Simulation summary

YCoSi in P4/nmm; SevenNet-0 (machine-learned potential); lowest optical phonon at the zone centre (negative if imaginary) 110.9 cm⁻¹
Cu2GaS3 in Cm; r2SCAN+SOC; density of states within about 0.4 eV of the Fermi level 0.497 states/eV per atom
Lu3O4Br in P4/mmm; optB86b-vdW; energy of formation -3.37 eV/atom
PbSr3S4 in P4/mmm; LDA; mean electron mass 0.20 m_e
LiCu6In in P-6m2; r2SCAN-L; energy of formation -0.01 eV/atom
BaPdLiGa in R3m, on the lattice of BaPdCuGa; PBEsol; density of states within about 0.2 eV of the Fermi level 0.750 states/eV per atom; mean Fermi velocity 3.276 10⁵ m/s
TaPt2 in Immm, at 12 GPa; MACE-MPA-0 (machine-learned potential); lowest optical phonon at the zone centre (negative if imaginary) 101.0 cm⁻¹
PdNi2Al in P4/mmm; HSE12 (remark: doubtful: the cell isn't fully relaxed); net moment 0.29 μB/atom
LiRhF4 in Cmmm, +1.2% uniaxial strain along [010]; Hartree-Fock+SOC (remark: without LO-TO splitting); top optical phonon 609 cm-1
AgZn2AlO4 in I-42m; r2SCAN; mean electron mass 0.27 m_e
Mn5Co in P-62m; LDA (remark: doubtful: it includes the strain energy of another functional's geometry); energy of formation -0.07 eV/atom
B2 RuAl, uniaxially strained by -1.5% along [111]; CHGNet 0.3.0 (machine-learned potential); lowest optical phonon at the zone centre (negative if imaginary) 160.0 cm⁻¹
NaBi2TaO6 in R3, +3% (10-10) biaxial strain; r2SCAN+D3(BJ)-ATM; calculated smallest direct gap 3.571 eV
GaB4As5 in Cm; r2SCAN; hole mass (harmonic mean over directions) 0.234 m_e
Ti3NbAl2Ru6 in C2/m; GAM; density of states within about 0.4 eV of the Fermi level 0.449 states/eV per atom; energy of mixing from TiNbRu2 and TiAlRu2 in the P4/mmm structure -57.26 meV/atom
Pd3Cu5 in Cmmm, +2.4% [001] uniaxial strain, lateral dimensions fixed; PBEsol; density of states within about 0.2 eV of the Fermi level 0.466 states/eV per atom; energy relative to the unstrained cell 4.960 meV/atom; uniaxial stress, positive in tension 5.257 GPa